DFT results

* oxygen vacancy in a TiN(001)/a-HfO₂/TiN(001) electrode stack, in a-HfO₂, 9.2 Å from the outermost atomic plane of the electrode at interface 1, coordinated by 3 Hf, 8.6×10¹³ cm⁻²: LAK (remark: one site in one model; another charge is nearly as low) defect charge state in electronic equilibrium with the electrode 0.00 e, Bader electrons gained by the electrode from the defect 0.00